First-principles data

PBEsol+U+V (U and V by linear response) predicts that Ag11O26V6 [#2] (element: Ag) has a largest moment of an atom by PBEsol+U+V of 0.50 μB.

PBEsol+U+V (U and V by linear response) gives double perovskite Ba2MnMoO6 (element: Mn) a largest moment of an atom by PBEsol+U+V of 4.24 μB.

PBEsol+U+V (U and V by linear response) gives Cu3O12Sn4Sr [#204] (element: Cu) a largest moment of an atom by PBEsol+U+V of 0.71 μB.

PBEsol+U+V (U and V by linear response) gives ferrous pseudobrookite (FeO5Ti2) (element: Fe) a largest moment of an atom by PBEsol+U+V of 3.38 μB.

PBEsol+U+V (U and V by linear response) predicts that Ni4O8Sr [#166] (element: Ni) has a largest moment of an atom by PBEsol+U+V of 1.68 μB.